First-principles data

| formula | case | theory | remark | result |
|---|---|---|---|---|
| SiO2 on Si(001) (model 4) | Si atom (bonded to 4 Si at 2.29 to 2.40 Å; 1.0 Å into the Si from the interface) in a stack | r2SCAN ΔSCF on HSE06 geometries | atoms' shifts narrowly missed their lab check; one small model of the interface; the frozen core made Si's shifts 12% too large in test molecules | Si 2p core-level shift with respect to the mean binding energy in the silicon interior -0.28 eV |
| SiO2/4H-SiC (polar faces) | Si atom (bonded to 4 C at 1.78 to 1.89 Å; 2.6 Å from the defect's centre; 3.6 Å into the 4H-SiC from the interface at the C face (000-1) of 4H-SiC) at interstitial C (charge 0; spin moment 2 μB; 6.1 Å into the 4H-SiC from the interface at the C face (000-1) of 4H-SiC) in a stack | PBEsol ΔSCF on HSE06 geometries | atoms' shifts narrowly missed their lab check; one small model of the interface; the mean of any spin-split line; the frozen core made Si's shifts 12% too large in test molecules | Si 2p binding energy minus its average over interior sites of the 4H-SiC without the defect -0.35 eV |